Calculated properties

| compound | space group | system | functional | remark | work function [eV] |
|---|---|---|---|---|---|
| HfTiNiSi2 | I-4m2 | (100) surface, 9.5 Å film | HSE | doubtful | 4.05 |
| Fe₂Al | - | (0001)-cut slab, t_film ≈ 10 Å, surface ∥ parent {111}_cubic | GGA-PBEsol | - | 3.93 |
| Hf₆CuTe₂ | - | (101̄0)-cut slab, slab thickness of about 13 Å, indexed in the ordered cell, Hf atoms nearest the surface replaced with Sn | GGA-PBEsol | - | 4.35 |
| Hf₂Pt₂GaBi | - | (110)-cut slab, around 9 angstroms thick, outermost bismuth swapped out for phosphorus | HSE | - | 4.19 |
| Ti4IrCu | - | (110) film, about 8 Å thick, with Li for the outermost Cu | GGA-PBEsol | - | 3.86 |
| ScTi2Sb | Cmcm | (110) surface, 7.8 Å film | SCAN+rVV10 | - | 3.70 |
| (100)-oriented SrRuRhSi₂ surface | No. 119 | film thickness 8.3 Å | MGGAC | - | 3.92 |
| (100)-oriented Ta₃Mo surface | No. 51 | film thickness 9.2 Å | r²SCAN | - | 4.78 |
| (101)-oriented PtPd₂Al surface | No. 140 | film thickness 6.7 Å | r²SCAN | - | 4.96 |
| (110)-oriented Rh₅Cu surface | No. 123 | film thickness 3.8 Å | HSE | - | 5.16 |
| (010)-oriented TaRuSi surface | No. 62 | film thickness 7.7 Å | optB88-vdW | - | 4.56 |
| CoNi₂ | - | (001)-cut slab, approximately 12 Å thick, {111} in cubic notation, with platinum replacing the outermost nickel | r²SCAN | - | 5.42 |